Computed values

Q: What does r²SCAN give for monoclinic Co2Ni2Ge3Si5 in No. 8?
A: The cell length a is 12.81 Å, the unit-cell parameter b is 3.842 Å, the c lattice constant is 6.668 Å and the β angle of the conventional unit cell is 99.95 °.

Task: estimate the GGA-PBEsol result for HfZr3CN3 in P4mm.
Answer: DOS near EF (about ±0.4 eV) 0.290 states/eV per atom

Q: What does GGA-PBEsol give for Ni substituting for Rh (next to 3 Cr and 9 Rh) in CrRh3 in P-6m2 (1 in 27)?
A: The DOS near EF (about ±0.4 eV) is 1.119 states/eV per atom.

Task: estimate the PET-MAD-S 1.6 (machine-learned potential) result for Pt substituting for Si in FeSi2 in P4/mmm (1 in 16).
Answer: substitutional energy -0.2 eV

Q: What does vdW-DF3-opt1 give for LaAg2Zn in R-3m?
A: The DOS near EF (about ±0.4 eV) is 0.671 states/eV per atom.

Task: estimate the PET-MAD-S 1.6 (machine-learned potential) result for monoclinic In4GaP2As3 in No. 5.
Answer: arithmetic mean of the Voigt and Reuss shear moduli 30.78 GPa, Hill-averaged Young's modulus 79.03 GPa, Poisson's ratio from the Hill-averaged bulk and shear moduli 0.284, empirically estimated Vickers hardness 4.648 GPa, longitudinal sound velocity vl (polycrystalline) 4.431 km s⁻¹ and vt (polycrystal) 2.434 km s⁻¹

Q: What does DD-RSH-CAM give for InGa3As4 in Pmm2?
A: The calculated maximum bandgap in the neighbourhood of the Fermi energy is 0.972 eV and the calculated ε(lowest unoccupied) − ε(highest occupied) is 0.972 eV.
Experiment gives In0.25Ga0.75As (alloy, F-43m) a band gap of 1.18 eV (film, strained on GaAs, optical measurement).

Q: What does DFT-LDA give for an isolated sheet of trigonal Nb3TeCl7 in No. 164 (thickness 1 layer)?
A: The me* is 1.98 m₀.